DFT results

Formula  Symmetry  Theory  Result
Cl5Cs2HgRb  Cmc21  r2SCAN+rVV10  n(Cs 5p) per atom summed over filled states 6.0; occupied Cs 5p band center relative to the valence band maximum -6.16 eV; n(Rb 4p) per atom summed over filled states 6.0; occupied Rb 4p band center relative to the valence band maximum -8.81 eV; n(Hg 5d) per atom summed over filled states 10; occupied Hg 5d band center relative to the valence band maximum -5.22 eV
Ba2Ca3Si7  P-62m  r2SCAN meta-GGA  n(Ba 5p) per atom summed over filled states 6.0; occupied Ba 5p band center relative to the Fermi level -13.60 eV; n(Si 3p) per atom summed over filled states 3.4; occupied Si 3p band center relative to the Fermi level -3.06 eV
Ca2Ga2S3Se2  P-3m1  r2SCAN+rVV10  n(Ga 4s) per atom summed over filled states 1.0; occupied Ga 4s band center relative to the valence band maximum -7.14 eV; n(Ga 4p) per atom summed over filled states 1.7; n(Se 4p) per atom summed over filled states 4.4; occupied Se 4p band center relative to the valence band maximum -2.66 eV; n(S 3p) per atom summed over filled states 5.2
Sc8As4Se3  C2/m  r2SCAN meta-GGA  n(Se 4p) per atom summed over filled states 4.7; occupied Se 4p band center relative to the Fermi level -5.03 eV
Al4Mg2O18Si5  P1  r2SCAN meta-GGA  n(Al 3p) per atom summed over filled states 0.7; occupied Al 3p band center relative to the valence band maximum -3.69 eV; n(Si 3p) per atom summed over filled states 0.9; occupied Si 3p band center relative to the valence band maximum -4.89 eV; n(O 2p) per atom summed over filled states 5.2; occupied O 2p band center relative to the valence band maximum -3.00 eV
SbScTe3  Pnma  r2SCAN+rVV10  n(Sc 3d) per atom summed over filled states 1.7; occupied Sc 3d band center relative to the valence band maximum -2.05 eV; n(Sb 5s) per atom summed over filled states 1.9; occupied Sb 5s band center relative to the valence band maximum -9.08 eV; n(Sb 5p) per atom summed over filled states 2.7; n(Te 5s) per atom summed over filled states 1.8
Al4KNa3Se6  C2/m  r2SCAN+rVV10  n(K 3p) per atom summed over filled states 6.0; occupied K 3p band center relative to the valence band maximum -13.88 eV; n(Al 3p) per atom summed over filled states 1.8; n(Se 4p) per atom summed over filled states 4.9; occupied Se 4p band center relative to the valence band maximum -2.74 eV
P4Sc2TiZr  P2/m  r2SCAN meta-GGA  n(Sc 3d) per atom summed over filled states 1.9; n(Zr 4d) per atom summed over filled states 3.0; n(Ti 3d) per atom summed over filled states 2.8; occupied Ti 3d band center relative to the Fermi level -2.80 eV; n(P 3p) per atom summed over filled states 4.0; occupied P 3p band center relative to the Fermi level -3.60 eV
PdRhSc2  P4/mmm  r2SCAN meta-GGA  n(Sc 3d) per atom summed over filled states 1.8; occupied Sc 3d band center relative to the Fermi level -2.69 eV; n(Rh 4d) per atom summed over filled states 8.4; occupied Rh 4d band center relative to the Fermi level -3.04 eV; n(Pd 4d) per atom summed over filled states 9.3; occupied Pd 4d band center relative to the Fermi level -3.75 eV
MnS3TiTl  Cmcm  r2SCAN meta-GGA  n(Tl 6s) per atom summed over filled states 1.9; occupied Tl 6s band center relative to the Fermi level -5.46 eV; n(Tl 6p) per atom summed over filled states 1.0; n(Mn 3d) per atom summed over filled states 5.4; occupied Mn 3d band center relative to the Fermi level -3.20 eV; n(Ti 3d) per atom summed over filled states 2.7
Zr6CP2  C2/m  r2SCAN meta-GGA  n(Zr 4d) per atom summed over filled states 3.1; occupied Zr 4d band center relative to the Fermi level -2.05 eV; n(C 2p) per atom summed over filled states 3.3; occupied C 2p band center relative to the Fermi level -3.22 eV; n(P 3p) per atom summed over filled states 3.7; occupied P 3p band center relative to the Fermi level -4.01 eV
GaIn2Rh3  Cmmm  r2SCAN meta-GGA  n(Rh 4d) per atom summed over filled states 8.5; occupied Rh 4d band center relative to the Fermi level -2.59 eV; n(In 5s) per atom summed over filled states 0.9; occupied In 5s band center relative to the Fermi level -7.10 eV; n(In 5p) per atom summed over filled states 2.0; occupied In 5p band center relative to the Fermi level -4.33 eV
C16H23N3O5  P1  r2SCAN+rVV10  n(C 2p) per atom summed over filled states 2.7; occupied C 2p band center relative to the valence band maximum -5.40 eV; n(H 1s) per atom summed over filled states 0.6; occupied H 1s band center relative to the valence band maximum -5.75 eV; n(O 2p) per atom summed over filled states 4.5; occupied O 2p band center relative to the valence band maximum -4.13 eV
FeRuSb2V2  Pm  r2SCAN meta-GGA  n(V 3d) per atom summed over filled states 3.9; occupied V 3d band center relative to the Fermi level -1.91 eV; n(Fe 3d) per atom summed over filled states 7.0; occupied Fe 3d band center relative to the Fermi level -2.22 eV; n(Ru 4d) per atom summed over filled states 7.6; occupied Ru 4d band center relative to the Fermi level -2.80 eV
Ba3Ir4In4  I-43m  r2SCAN meta-GGA  n(In 5p) per atom summed over filled states 2.4; occupied In 5p band center relative to the Fermi level -2.35 eV
GeSc  Immm  r2SCAN meta-GGA  n(Sc 3d) per atom summed over filled states 1.9; occupied Sc 3d band center relative to the Fermi level -1.98 eV; n(Ge 4s) per atom summed over filled states 1.4; occupied Ge 4s band center relative to the Fermi level -8.72 eV; n(Ge 4p) per atom summed over filled states 3.1; occupied Ge 4p band center relative to the Fermi level -2.81 eV
B4Cr3Mo  Imm2  r2SCAN meta-GGA  n(Mo 4d) per atom summed over filled states 5.1; occupied Mo 4d band center relative to the Fermi level -3.94 eV; n(Cr 3d) per atom summed over filled states 5.1; occupied Cr 3d band center relative to the Fermi level -2.77 eV; n(B 2p) per atom summed over filled states 2.5; occupied B 2p band center relative to the Fermi level -5.29 eV
AlAu6SiSr2  R-3m  r2SCAN meta-GGA  n(Au 5d) per atom summed over filled states 9.7; occupied Au 5d band center relative to the Fermi level -5.00 eV; n(Al 3p) per atom summed over filled states 2.9; occupied Al 3p band center relative to the Fermi level -3.39 eV; n(Si 3p) per atom summed over filled states 3.4; occupied Si 3p band center relative to the Fermi level -4.35 eV
Au2In3Pd3  P63/mcm  r2SCAN meta-GGA  n(Pd 4d) per atom summed over filled states 9.4; occupied Pd 4d band center relative to the Fermi level -3.12 eV; n(Au 5d) per atom summed over filled states 9.7; occupied Au 5d band center relative to the Fermi level -4.48 eV; n(In 5s) per atom summed over filled states 1.2; occupied In 5s band center relative to the Fermi level -5.77 eV
AuLaMgPt  R3m  r2SCAN meta-GGA  n(La 5d) per atom summed over filled states 2.3; occupied La 5d band center relative to the Fermi level -2.71 eV; n(La 4f) per atom summed over filled states 0.2; occupied La 4f band center relative to the Fermi level -2.40 eV; n(Pt 5d) per atom summed over filled states 9.2; occupied Pt 5d band center relative to the Fermi level -3.12 eV
BaGd2O5Pt  P4/mbm  r2SCAN meta-GGA  n(Ba 5p) per atom summed over filled states 5.9; occupied Ba 5p band center relative to the valence band maximum -11.88 eV; n(Gd 5d) per atom summed over filled states 1.3; occupied Gd 5d band center relative to the valence band maximum -3.40 eV; n(Gd 4f) per atom summed over filled states 7.1; occupied Gd 4f band center relative to the valence band maximum -3.35 eV
C10H8BrN  P21/c  r2SCAN+rVV10  n(C 2p) per atom summed over filled states 2.8; occupied C 2p band center relative to the valence band maximum -5.41 eV; n(H 1s) per atom summed over filled states 0.6; occupied H 1s band center relative to the valence band maximum -6.73 eV; n(N 2p) per atom summed over filled states 4.1; occupied N 2p band center relative to the valence band maximum -5.87 eV
K4SbSe8Y3  R-3m  r2SCAN+rVV10  n(Se 4p) per atom summed over filled states 4.9; occupied Se 4p band center relative to the valence band maximum -1.88 eV
ErLiSe2  R-3m  r2SCAN meta-GGA  n(Er 5d) per atom summed over filled states 1.8; n(Se 4p) per atom summed over filled states 4.9; occupied Se 4p band center relative to the valence band maximum -1.93 eV
As2Pd3  Ibam  r2SCAN meta-GGA  n(Pd 4d) per atom summed over filled states 9.2; occupied Pd 4d band center relative to the Fermi level -3.37 eV; n(As 4s) per atom summed over filled states 1.7; occupied As 4s band center relative to the Fermi level -11.25 eV; n(As 4p) per atom summed over filled states 3.4; occupied As 4p band center relative to the Fermi level -4.05 eV
In3Pt4SnY2  P-4m2  r2SCAN meta-GGA  n(In 5p) per atom summed over filled states 2.3; occupied In 5p band center relative to the Fermi level -3.37 eV; n(Sn 5s) per atom summed over filled states 1.3; occupied Sn 5s band center relative to the Fermi level -8.14 eV; n(Sn 5p) per atom summed over filled states 2.8; occupied Sn 5p band center relative to the Fermi level -3.79 eV
Al3PdSc  Pnma  r2SCAN meta-GGA  n(Sc 3d) per atom summed over filled states 1.8; occupied Sc 3d band center relative to the Fermi level -1.54 eV; n(Pd 4d) per atom summed over filled states 9.3; occupied Pd 4d band center relative to the Fermi level -4.56 eV; n(Al 3p) per atom summed over filled states 2.3; occupied Al 3p band center relative to the Fermi level -3.34 eV
AuLa4Pt2  I41/amd  r2SCAN meta-GGA  n(La 5d) per atom summed over filled states 2.1; occupied La 5d band center relative to the Fermi level -2.26 eV; n(La 4f) per atom summed over filled states 0.2; occupied La 4f band center relative to the Fermi level -2.48 eV; n(Pt 5d) per atom summed over filled states 8.9; occupied Pt 5d band center relative to the Fermi level -3.75 eV
MgO5SrU  C2/c  r2SCAN meta-GGA  n(U 6d) per atom summed over filled states 1.7; occupied U 6d band center relative to the valence band maximum -3.08 eV; n(U 5f) per atom summed over filled states 2.4; occupied U 5f band center relative to the valence band maximum -1.77 eV; n(O 2p) per atom summed over filled states 4.8; occupied O 2p band center relative to the valence band maximum -1.90 eV
C10H15ClN4O4  P21  r2SCAN+rVV10  n(C 2p) per atom summed over filled states 2.6; occupied C 2p band center relative to the valence band maximum -5.87 eV; n(H 1s) per atom summed over filled states 0.7; occupied H 1s band center relative to the valence band maximum -5.86 eV; n(O 2p) per atom summed over filled states 4.5; occupied O 2p band center relative to the valence band maximum -3.78 eV
Ca2P2Zn  P63/mmc  r2SCAN meta-GGA  n(Zn 3d) per atom summed over filled states 10; occupied Zn 3d band center relative to the valence band maximum -7.94 eV; n(P 3p) per atom summed over filled states 4.9; occupied P 3p band center relative to the valence band maximum -1.91 eV
La2IrZn3Ge4  P-4m2  r2SCAN meta-GGA  n(La 5d) per atom summed over filled states 2.3; occupied La 5d band center relative to the Fermi level -2.79 eV; n(La 4f) per atom summed over filled states 0.2; occupied La 4f band center relative to the Fermi level -1.73 eV; n(Ir 5d) per atom summed over filled states 8.2; occupied Ir 5d band center relative to the Fermi level -2.54 eV